Computed values

HSE06+D3 gives In2Ga2SSe3 (Pm) (-3.6% biaxial strain in the (001) plane, other dimensions held) a theoretical minimum direct band gap of 2.130 eV and a reciprocal of the direction-averaged inverse hole effective mass of 0.389 m0.